Ga5AlAs6 (gallium aluminum arsenide) in R3, Si at the As position (site 3 of 4), 1 in 12 by PBEsol+D3 (remark: doubtful: it includes the strain energy of another functional's geometry) => substitution energy 1.46 eV
C1 Ge1 Si2 in P3m1, P at the C position (site 1 of 2), 1 in 8 by GGA-PBE => substitution energy -0.67 eV
S3 Sb4 Te3, Br at the Te position (site 1 of 3) in a sheet, 1 in 6 by GGA-PBEsol => substitution energy -0.20 eV
Ga4 S1 Se2 Te1 in P3m1, Hg at the Ga position (site 2 of 4), 1 in 16 by r2SCAN+D3(BJ) => substitution energy 1.30 eV
Sc3In2N5 (scandium indium nitride) in Immm, Al at the Sc position (site 1 of 2), 1 in 9 by DFT-LDA => substitution energy 2.19 eV
Hf1 S2 Se2 Ti1 in P3m1, As at the S position (next to 3 Hf), 1 in 8 by PET-MAD-S 1.6 (machine-learned potential) (remark: doubtful: it includes the strain energy of another functional's geometry) => substitution energy 2.60 eV
WCoSi4 (tungsten cobalt silicide) in P4/mmm, Mn at the Co position, 1 in 4 by SevenNet-0 (machine-learned potential) => substitution energy 0.01 eV
MgAl in R-3m, Ge substituting for Al, 1 in 16 by MACE-MPA-0 (machine-learned potential) => substitution energy -0.15 eV
Hf1 O8 Si1 Zr2 in I-4, Al at the Si position, 1 in 4 by GGA-PBEsol => substitution energy 2.06 eV
A15 niobium-germanium, Mo at the Nb position, 1 in 24 by GGA-PBE => substitution energy -0.01 eV
iron diarsenide (FeAs2) in Pnnm, Rh at the Fe position, 1 in 8 by MACE-MPA-0 (machine-learned potential) => substitution energy -0.51 eV
bct Sn in I4/mmm, In substituting for Sn, 1 in 32 by GGA-PBEsol => substitution energy 0.07 eV